Task: estimate the r²SCAN result for Ba2ScSbO6 in Fm-3m.
Answer: single-axis rms displacement u$_{rms}$ (Ba, 298 K) 0.073 Å, single-axis rms displacement u$_{rms}$ (Sc, 298 K) 0.060 Å, single-axis rms displacement u$_{rms}$ (Sb, 298 K) 0.048 Å and single-axis rms displacement u$_{rms}$ (O, 298 K) 0.081 Å

Q: What does r²SCAN give for Na$_2$PtH$_4$ in I4/mmm?
A: The single-axis rms displacement u$_{rms}$ (Na, 298 K) is 0.144 Å, the single-axis rms displacement u$_{rms}$ (Pt, 298 K) is 0.114 Å and the single-axis rms displacement u$_{rms}$ (H, 298 K) is 0.191 Å.